Computed values

DFT-r2SCAN gives Mg₃YCu₃ (P6₃/m, hexagonal) a formation energy from the elements of -0.12 eV atom⁻¹. DFT-r2SCAN gives a (110) slab of TaPt₂ (I4/mmm, tetragonal) (d_slab = 11.9 Å) a work function Φ of 4.94 eV. DFT-PBEsol predicts that a (112̄0) slab of YVN₂ (P6₃/mmc, hexagonal) (d_slab = 4.6 Å) has a work function Φ of 2.83 eV. DFT-PBEsol predicts that Ge₂Mg₂Se₂STe (Cm, monoclinic) has a computed electronic band gap of 0.57 eV. DFT-r2SCAN predicts that a (100) slab of CaCu₂O₃ (Pmmn, orthorhombic) (d_slab = 6.1 Å) has a work function Φ of 3.93 eV. DFT-r2SCAN gives the (11-20) surface of RbZnP (P-6m2) (8.1 Å film) a surface energy σ of 0.46 J/m2. PET-OMat-S (machine-learned potential) predicts that Ba₃In₄Ge₂ (C2/m, monoclinic) has a Hill-averaged shear modulus G_H of 16.98 GPa, an isotropic Young's modulus in the Voigt–Reuss–Hill (VRH) scheme of 42.65 GPa, a VRH Poisson's ratio of 0.256, a longitudinal sound velocity v_l (polycrystalline) of 3.006 km/s, a speed of sound (shear waves, polycrystal) of 1.721 km/s and a Debye temperature derived from elastic moduli of 178.0 K. r²SCAN+D3(BJ) gives a (010) slab of In₄AlN₅ (Cm, monoclinic) (d_slab = 3.4 Å) (remark: doubtful: the cells may differ in a second way, such as a distortion that only some of them made, so their differences needn't come from the stated change) an ionization potential (IP) of 5.18 eV. DFT-HSE06 gives Mg₅STe₄ (I4̄m2, tetragonal) a computed electronic band gap of 3.03 eV. DFT-PBEsol predicts that a Vac_S× center in KVS₂O₈ (R3̄, rhombohedral) (supercell of 36 atoms) (remark: doubtful) has a computed max. energy gap near E_F of 0.806 eV. DFT-HSE06 predicts that a (100) slab of Ti₂RuNiGe₂ (Pmn2₁, orthorhombic) (d_slab = 5.7 Å) (remark: doubtful: it includes the strain energy of another functional's geometry) has a surface energy σ of 2.14 J/m2. DFT-r2SCAN gives a neutral Au-on-Ge antisite in Ca3AuIn3Ge2 (P31m) (27-atom cell, from the pure elements) an energy of formation of -0.31 eV.